Simulation summary

When the neutral oxygen interstitial in LaFe₃Ge₂ in No. 194 (36-atom supercell, referenced to the pure elements) is calculated with HSE (remark: doubtful: it includes the strain energy of another functional's geometry), the formation energy is -3.11 eV. We ran DFT-LDA on a (100)-oriented Bi₂O₂S surface in No. 58 (3.8 Å thin film) and found that its calculated band gap is 1.43 eV. When CsLiTeCl₆ in No. 149 is calculated with r²SCAN, the electron effective mass is 2.06 m_e. We ran r²SCAN on Sc3PTe in P-1 and found that its density of states within about 0.4 eV of the Fermi level is 0.746 states/eV per atom. We ran DFT-LDA on a neutral arsenic-on-gallium antisite (next to 2 As and 2 P) in Ga₃PAs₂ in No. 20 (24-atom supercell, referenced to the pure elements) (remark: doubtful: it includes the strain energy of another functional's geometry) and found that its formation energy is 2.18 eV. We ran HSE on Ag substituting for Pd in ZrPd2Au in I4/mmm (1 in 16) and found that its substitution energy is 1.40 eV. We ran HSE on a (101̄0)-oriented Ti₅Ru surface in No. 194 (14.1 Å thin film) (remark: doubtful: it includes the strain energy of another functional's geometry) and found that its surface energy is 1.73 J/m2. We ran r²SCAN+D3(BJ) on GaTeSiAs in P3m1 and found that its formation energy is -0.17 eV/atom.